{"compound": "KZnAs", "space_group": "F-43m", "method": "SevenNet-l3i5 (machine-learned potential)", "remark": "doubtful: the cell is unstable against strain in DFT", "elastic constant C11 [GPa]": 66.32, "elastic constant C12 [GPa]": 19.70, "elastic constant C44 [GPa]": -60.64}
{"compound": "Rb", "space_group": "Im-3m", "method": "PET-OMAD-S (machine-learned potential)", "elastic constant C11 [GPa]": 4.36, "elastic constant C12 [GPa]": 4.27, "elastic constant C44 [GPa]": 1.75, "measured": "C11 = 2.96 GPa (single crystal, 298 K), C12 = 2.5 GPa (bcc, 298 K), C44 = 1.7 GPa (bcc, 298 K)"}